Computed values

HSE06 hybrid DFT predicts that hexagonal zinc oxide (space group P6_3mc) ((11-20) in-plane biaxial strain of -1%) has a calculated energy gap of 2.41 eV. When unstrained ZnO (wurtzite, P63mc) is measured, the band gap is 3.2 eV.
GFN1-xTB (tight binding) predicts that h-BN (space group P63/mmc) (+0.75% uniaxial strain along [1-100]) has a calculated energy gap of 4.01 eV. When unstrained BN (hexagonal (α-BN), P63/mmc) is measured, the band gap is 6.0 eV (approximate).
DFT-LDA predicts that monoclinic CaY3Pt4Zn2 (space group C2) (lattice fixed to that of CaY3Pt4Cd2) has a calculated energy gap of 0.00 eV.
HSE06 hybrid DFT predicts that CdSn4Se5 (space group I4/m) has a calculated energy gap of 0.24 eV.
DFT (PBEsol) gives orthorhombic Pb2SnS3 (space group Immm) a calculated energy gap of 0.00 eV.
TASK gives trigonal MgBePH (space group P3m1) a calculated energy gap of 1.18 eV.
B3PW91 gives trigonal Sc2GeSb2Te7 (space group P-3m1) ((0001) in-plane biaxial strain of +2%, no out-of-plane cell relaxation) a calculated energy gap of 1.38 eV.
HSE06 hybrid DFT gives C5Ge3Si2 (space group R3m) a calculated energy gap of 0.00 eV.
LAK predicts that MgHg2Cd2S5 (space group Imm2) has a calculated energy gap of 1.22 eV.
HSE06 hybrid DFT predicts that InSbSe2 (space group P4/mmm) has a calculated energy gap of 0.00 eV.
HSE06 hybrid DFT predicts that rhombohedral AgCoS2 (space group R-3m) has a calculated energy gap of 1.27 eV.
r2SCANh predicts that monoclinic magnesium metavanadate (space group C2/m) ((010) in-plane biaxial strain of -1.6%) has a calculated energy gap of 4.01 eV.
r2SCAN+rVV10 gives rhombohedral Li2Ni3Si (space group R-3m) a calculated energy gap of 0.00 eV.
HSEsol gives orthorhombic ZrHfNiSi3 (space group Amm2) a calculated energy gap of 0.00 eV.
HSE06 hybrid DFT gives rhombohedral Mg2HgO3 (space group R-3m) a calculated energy gap of 2.91 eV.
vdW-DF3-opt2 predicts that tetragonal LiCuInAlTe4 (space group I-4) has a calculated energy gap of 1.11 eV.